crystal; symmetry; method; remark; result
rhombohedral As1 Fe1 O3; R3m, no. 160; SevenNet-0 (machine-learned potential); -; "elastic constant C11 138.3 GPa; elastic constant C12 82.76 GPa; elastic constant C13 37.05 GPa; elastic constant C33 98.29 GPa; elastic constant C44 3.69 GPa; highest zone-centre vibration of the computed cell 678.4 cm⁻¹"
β-titanium; -; AM05; doubtful: the cell is unstable against strain in DFT; "elastic constant C11 107.3 GPa; elastic constant C12 120.1 GPa; elastic constant C44 44.13 GPa"